Calculated properties

Cr substituting for Al in alpha-aluminium oxide (charge 0, spin 3/2, about C3 symmetry, nucleus: Al with 6 O at 1.85 to 1.97 Å, 2.8 Å from the atom with the most spin, mean of 3 alike) was studied in HSE06 hybrid DFT (remark: the isotropic part lacks core polarization), where its principal ²⁷Al hyperfine value (smallest in size) equals 2.45 MHz, its principal ²⁷Al hyperfine value (middle in size) equals 2.49 MHz and its principal ²⁷Al hyperfine value (largest in size) equals 5.20 MHz.